According to optB88-vdW//rev-vdW-DF2, the reaction SiClI3* → SiClI2* + I* on Si-terminated TiSi(210) (axes b < c < a) (remark: the same calculation in rev-vdW-DF2 missed its lab check; it probably has a faster way to split) has an energy of the transition state relative to the gas-phase reactant of -2.27 eV.

According to DD-PBE0 on HSE06 geometries, the N–N complex (N_O–N_O) in corundum (alumina) (charge -1, spin 1/2, about C1 symmetry, nucleus: Al with 5 O at 1.87 to 1.98 Å and 1 N at 1.99 Å, 4.58 Å from the atom with the most spin) (remark: the isotropic part lacks core polarization) has an isotropic ²⁷Al hyperfine coupling a of 46.5 MHz and an axial ²⁷Al hyperfine coupling b (A∥ = a + 2b) of 5.39 MHz.

According to HSE, a Tc atom occupying a Hf lattice site in monoclinic hafnium oxide (No. 14) (μ_tot(q = +3) = 0 μB, μ_tot(q = +2) = 1 μB) has a mass-weighted displacement ΔQ between the charge states (+3/+2) of 2.22 amu^½ Å and a largest displacement of an atom between the charge states (+3/+2) of 0.15 Å.

According to r²SCAN ΔSCF on r²SCAN+rVV10 geometries, a C atom (in C2H7OSi; bonded to 3 H and Si; one of 2 alike) of the adsorbed product of the step O-SiMe2(NMe2)* + H2O → O-SiMe2(OH)* + HNMe2 (earlier: SiMe2(NMe2)2 binds at O-H and loses NMe2 as HNMe2) on (101) face of alpha-cristobalite SiO2 carrying 4.9 hydroxyls per square nanometre as single silanols (surface coverage 0.61 nm⁻²) (remark: its lab check passed, but had no case like this; the product may have lower forms) has a core-level C 1s binding energy (from the vacuum level of the adsorbate-free surface, calibrated to one measured line) of 289.92 eV.

According to HSE06 on r²SCAN+rVV10 geometries, a free-standing (0001) film of 2 cation layers cut from wurtzite (P63mc) ZnO (2×2 cell, with 2 × (OH⁻ added on the positive face and H⁺ added on the negative face) per 36 Å² cell) (remark: not checked against measurements; rough, as the bare film leaves this phase) has an energy change from the bare film (per pair of charges put on the faces, taking up H2O, negative if favorable) of -0.554 eV.

According to r²SCAN+rVV10, a surface Mo atom (bonded to H and 10 Mo, and to S of the adsorbate; 0.1 Å above the adsorbate-free surface's top heavy atom) beside reacted BuSH (split into C4H9S (on Mo) and H (on Mo)) on clean Mo(110) (surface coverage 0.89 nm⁻²) (remark: other products may be lower) has a bond length Mo-H of 1.91 Å, a shortest bond length Mo-Mo of 2.71 Å, a longest bond length Mo-Mo of 3.16 Å and a bond length Mo-S (to the adsorbate) of 2.47 Å.

At the r²SCAN+rVV10 level, the reaction OH(surface) + HF(g) → F(surface) + H2O(g) on GaN(0001) with 75% of the surface Ga atoms terminated by OH and 25% by H2O, after replacement of 5.7 OH/nm² with F (1.05 nm² supercell) (remark: not checked against measurements; the polar slab has an unscreened field; the starting surface has a lower form) shows a mean reaction energy (from zero up to this coverage) of -0.27 eV and a mean reaction energy (from 2.9 per nm² up to this coverage) of -0.22 eV.

At the rev-vdW-DF2 level, splitting of chemisorbed or physisorbed Si(CH3)(CHCH2) into SiCH3* + CH2CH* on aluminum-terminated θ-CuAl2(001) (remark: this method missed its lab check) shows an activation barrier from the adsorbed reactant of 0.87 eV.

According to r²SCAN, a Zn atom (bonded to 6 O; 3.93 Å from the defect) at interstitial H (charge -1; as a hydroxyl; nearest metals Ga at 2.4 Å, Ga at 2.5 Å, Ga at 2.7 Å, In at 2.8 Å and Ga at 2.9 Å) in amorphous InGaZnO4 (remark: not checked against measurements; a learned potential made the glass; it may ionize in a larger cell; metals trap two of the electrons, and in HSE06 such forms are almost never as stable as charge +1; without the cell's charged background, about 0.2 eV higher per unit of positive charge; with the core hole its sign may differ) has an initial-state Zn 1s binding-energy shift (relative to its element's mean in the defect-free film) of -0.11 eV and an initial-state Zn 1s binding-energy shift (relative to the same atom without the defect) of 0.09 eV.

According to GGA-PBEsol, the band of the twist of GeH2 bonded to two Si (mixed with the wag of GeH2 bonded to two Si; one mode per cell) at the reacting site before the step H* + H* → H2(g) (with both atoms from the first of two neighbouring top atoms that aren't dimerised (SiH-H and GeH-H); each site atom also has an outer H) on H:Si(001)-2×1 (2.4 nm² surface cell) (remark: not checked against measurements) has an infrared intensity (per cell, field normal to the surface) of 0.0 km/mol.

At the optB88-vdW//rev-vdW-DF2 level, the reaction Ir(CO)2* → Ir(CO)* + CO* on Al/Ir-terminated IrAl(110) (remark: the same calculation in rev-vdW-DF2 missed its lab check; an earlier saddle may be higher) shows an activation barrier from the adsorbed reactant of 0.63 eV.

At the rev-vdW-DF2 level, CHCHO(ads) on Ru(10-11) shows a shortest bond from adsorbate C to surface Ru of 2.04 Å, a shortest bond from adsorbate O to surface Ru of 2.10 Å, a C-H bond length within the adsorbate of 1.10 Å, a C-C bond length within the adsorbate of 1.41 Å and a C-O bond length within the adsorbate of 1.35 Å.

According to rev-vdW-DF2, Al(CH3) adsorbed on the Al/Ni termination of NiAl(110) has a shortest bond from adsorbate Al to surface Ni of 2.37 Å, a shortest bond from adsorbate Al to surface Al of 2.80 Å, a Al-C bond length within the adsorbate of 1.96 Å and a C-H bond length within the adsorbate of 1.10 Å.

At the optB86b-vdW level, a stack of MoSe2, WSe2 and WSe2 (bottom to top) in AbA BcB CaC stacking (stacking notation starts at the bottom, capitals mark anions, common in-plane lattice imposed on the layers) (remark: not checked against measurements) shows a spacing between the facing atomic planes of layers 1 and 2 (from the bottom) of 3.184 Å and a spacing between the facing atomic planes of layers 2 and 3 (from the bottom) of 3.198 Å.

According to scalar-relativistic LDA, the Li + Nb system (two neutral atoms in free space) (lowest-energy state found, separate α and β spatial orbitals) (remark: unlike r2SCAN's) has a net number of unpaired spins (1.3 Å apart) of 0.00, a net number of unpaired spins (1.4 Å apart) of 0.00, a net number of unpaired spins (1.5 Å apart) of 0.00 and a net number of unpaired spins (2.2 Å apart) of 4.

According to transition-state theory on rev-vdW-DF2//r²SCAN+rVV10, HfI4 adsorbed on a full inhibitor layer of (dimethylamino)trimethylsilane (bound by SiMe3(NMe2) → SiC5H14N* + ½ H2; 2.0 per nm²), less one molecule per cell, on clean W(110) (surface cell area 1.48 nm²) (remark: not checked against measurements; with estimated vibrations) has a Arrhenius activation energy of molecular desorption (250 °C) of 4.24 eV, a log10 of the rate constant of molecular desorption in s⁻¹ (150 °C) of -31.8, a log10 of the rate constant of molecular desorption in s⁻¹ (250 °C) of -22.1 and a log10 of the rate constant of molecular desorption in s⁻¹ (350 °C) of -15.5.